DFT results

DFT (r2SCAN) gives Ga2Si2O7 (C2/c) (temperature: 450, grain: 33) an average lattice thermal conductivity κL at 450 K without isotope scattering (Boltzmann transport equation, r2SCAN) of 7.97 W/m-K, a proportion of heat-carrying phonon scattering due to four-phonon interactions in an r2SCAN BTE calculation at 450 K of 10.9 % and a r2SCAN BTE mean free path Λ50 at 50% thermal conductivity accumulation at 450 K of 66.7 nm.